Computed values

Calculations on a short-circuited MIM structure (insulator: wurtzite ZnO(0001), electrodes: MoSi2(110)) (8 cation planes thick, tetragonal MoSi2 strained to fit the film, abrupt single-domain model) with LDA on r2SCAN+rVV10 geometries (remark: the same calculation in HSE06 missed its lab check; the electrode is strained by up to 5.6%; carriers spilled into the film in r2SCAN+rVV10, so barriers and fields reflect a pinned band edge, not the interface) yield an electron SBH at the interface on the tail side of the polarization vector of -0.79 eV, an electron barrier height for polarization directed toward the interface of -0.11 eV, a hole SBH at the interface on the tail side of the polarization vector of 1.55 eV and an EF − EV at the interface that the polarisation points towards of 0.86 eV.